Task: estimate the MACE-MPA-0 (machine-learned potential) result for monoclinic ZrSn$_{2}$GeSi$_{2}$N$_{8}$ [Pm] (uniaxially strained by -1.5% along [001]).
Answer: volume 14 Å^3/atom

Q: What does DFT-PBEsol give for monoclinic TaNbSb$_{2}$ [Pc]?
A: The volume is 21 Å^3/atom.